DFT results

PBE0-D3(BJ)/SMD//B3LYP-D4 predicts that Ga–As bond cleavage in GaCl₂(H₂O)-AsH₂ (a cluster model of GaAs) by HF in aqueous solution (3 further explicit waters, etchant at 1 mol/L, a path on which the metal first binds the new group) (remark: this method missed its lab check; in ωB97M-V/SMD it lies below a neighboring minimum, so is no barrier from that side; includes the metal's uptake of water; the metal may hold too few waters) has a Gibbs energy of the third transition state relative to the separated reactants (Ga-As breaks, 25 °C) of 15.8 kJ/mol. ωB97M-V/C-PCM//B3LYP-D4 gives the aqueous cleavage of the Si-O bond of SiF3-OSi(OH)F2 (a cluster model of SiO2) by HF (3 further explicit waters, etchant at 1 mol/L, associative path) (remark: this method missed its lab check; in ωB97M-V/SMD it lies below a neighboring minimum, so is no barrier from that side) a Gibbs energy of the third transition state relative to the separated reactants (H transfer, 25 °C) of 8.9 kJ/mol. LC-ωPBE-D3(BJ)/SMD//B3LYP-D4 predicts that the aqueous cleavage of the Si-N bond of Si(NHSiH3)2(OH)-NHSiH3 (a cluster model of silicon nitride) by NH2OH (by its O) (3 further explicit waters, etchant at 1 mol/L, associative path) (remark: this method missed its lab check) has a Gibbs energy of the third transition state relative to the separated reactants (Si-N breaks, 25 °C) of 46.3 kJ/mol and a Gibbs energy of the product complex relative to the separated reactants (25 °C) of 8.1 kJ/mol. ωB97M-V/C-PCM//B3LYP-D4 gives the Si–O bond-breaking reaction in the etching of SiO₂ by aqueous HF₂⁻ with NH₄⁺, modeled by the Si(OH)F₂-OSi(OH)₃ cluster (3 further explicit waters, etchant at 1 mol/L, its parts already together, associative path) (remark: this method missed its lab check; in ωB97M-V/SMD it lies below a neighboring minimum, so is no barrier from that side) a Gibbs energy of the third transition state relative to the separated reactants (H transfer, 25 °C) of -1.3 kJ/mol. r²SCAN-D4/SMD//B3LYP-D4 predicts that the aqueous cleavage of the Si-H bond of Si-H on the dimer of a nine-atom cage cut from Si(100) and capped with H (a cluster model of silicon) by OH⁻ (3 further explicit waters, etchant at 1 mol/L, associative path) (remark: this method missed its lab check; in ωB97M-V/SMD it lies below a neighboring minimum, so is no barrier from that side) has a Gibbs energy of the third transition state relative to the separated reactants (H transfer, 25 °C) of 43.6 kJ/mol. r²SCAN-D4/SMD//B3LYP-D4 gives the aqueous cleavage of the Si-O bond of SiF-O at a corner of the cage Si4O6, whose other corners bear H (a cluster model of SiO2) by H3PO4 (3 further explicit waters, etchant at 1 mol/L, associative path) (remark: this method missed its lab check; in ωB97M-V/SMD it lies below a neighboring minimum, so is no barrier from that side) a Gibbs energy of the third transition state relative to the separated reactants (H transfer, 25 °C) of 10.7 kJ/mol. ωB97M-V/C-PCM//B3LYP-D4 predicts that the Si-N cleavage reaction in silicon nitride wet etching by aqueous HF₂⁻ (model cluster Si(NH₂)(OH)₂-N(SiH₃)₂) (3 further explicit waters, etchant at 1 mol/L, associative path) (remark: this method missed its lab check; in ωB97M-V/SMD it lies below a neighboring minimum, so is no barrier from that side) has a Gibbs energy of the third transition state relative to the separated reactants (H transfer, 25 °C) of 36.4 kJ/mol. ωB97M-V/SMD//B3LYP-D4 gives the nucleophilic cleavage by F⁻ of the Si–N bond in the Si(NH₂)₂F-NH₂ cluster model of Si3N4 in aqueous media (3 further explicit waters, etchant at 1 mol/L, associative path) (remark: this method missed its lab check) a Gibbs energy of the third transition state relative to the separated reactants (Si-F forms, 25 °C) of 72.6 kJ/mol, a Gibbs energy of the fourth intermediate relative to the separated reactants (adduct, 25 °C) of 35.2 kJ/mol, a Gibbs energy of the fourth transition state relative to the separated reactants (Si-N breaks, 25 °C) of 39.9 kJ/mol and a Gibbs energy of the product complex relative to the separated reactants (25 °C) of -26.7 kJ/mol. PBE0-D3(BJ)/SMD//B3LYP-D4 predicts that the aqueous cleavage of the Ga-O bond of Ga(OH)2(H2O)-OIn(OH)2(H2O) (a cluster model of an oxide of In, Ga, Zn or Sn, such as IGZO or ITO) by HF2⁻ (3 further explicit waters, etchant at 1 mol/L, a path on which the metal first binds the new group) (remark: this method missed its lab check; no saddle was found, so a constrained structure stands in for it; includes the metal's uptake of water; the metal may hold too few waters; forms with a further bridge, which can be much lower, were left out) has a Gibbs energy of the third transition state relative to the separated reactants (Ga-O breaks, 25 °C) of -27.5 kJ/mol. ωB97M-V/SMD//B3LYP-D4 predicts that the aqueous cleavage of the Si-Ge bond of Si(OSiH3)2(GeH3)-GeH3 (a cluster model of SiGe under its native oxide) by HF (3 further explicit waters, etchant at 1 mol/L, associative path) (remark: this method missed its lab check; in ωB97M-V/SMD it lies below a neighboring minimum, so is no barrier from that side) has a Gibbs energy of the third transition state relative to the separated reactants (H transfer, 25 °C) of 27.6 kJ/mol. ωB97M-V/C-PCM//B3LYP-D4 gives the aqueous cleavage of the Si-F bond of Si(OSiH3)3-F (a cluster model of fluorinated SiO2) by water (3 further explicit waters, in pure water, associative path) (remark: this method missed its lab check; in ωB97M-V/SMD it lies below a neighboring minimum, so is no barrier from that side) a Gibbs energy of the third transition state relative to the separated reactants (H transfer, 25 °C) of 63.5 kJ/mol. ωB97M-V/SMD//B3LYP-D4 gives H₃O⁺-assisted cleavage of the Y–O bond by HF in water for the Y(OH)₂(H₂O)-OY(OH)₂(H₂O) cluster model of Y₂O₃ (3 further explicit waters, etchant at 1 mol/L, its parts already together, a path on which the metal first binds the new group) (remark: this method missed its lab check; in ωB97M-V/SMD it lies below a neighboring minimum, so is no barrier from that side; includes the metal's uptake of water; the metal may hold too few waters; forms with a further bridge, which can be much lower, were left out) a Gibbs energy of the third transition state relative to the separated reactants (Y-O breaks, 25 °C) of -156.3 kJ/mol.